DFT results

Q: What does DD-PBE0 on HSE06 geometries give for Mo on Hf's site in monoclinic HfO2 [P21/c] (charge -1, spin 3/2, about C1 symmetry, nucleus: O with 2 Hf at 2.02 to 2.10 Å and 1 Mo at 2.11 Å, 2.11 Å from the atom with the most spin)?
A: The ¹⁷O Fermi contact term is 2.23 MHz, the anisotropic ¹⁷O hyperfine coupling constant b (A∥ = a + 2b) is 1.32 MHz, the e²qQ/h for ¹⁷O is -2.05 MHz and the Voronoi atomic spin population ρ is 0.071 electrons.

Task: estimate the r²SCAN on HSE06 geometries result for As on Si's site next to Ge on Si's site in alpha-quartz SiO2 [P3221] (charge 0, spin 1/2, about C1 symmetry, nucleus: O with 1 Si at 1.62 Å and 1 As at 1.74 Å, 1.74 Å from the atom with the most spin) (remark: this charge is never the stable one; in a test radical the isotropic part was over 25% off the all-electron value).
Answer: ¹⁷O Fermi contact term -53.6 MHz and anisotropic ¹⁷O hyperfine coupling constant b (A∥ = a + 2b) -4.61 MHz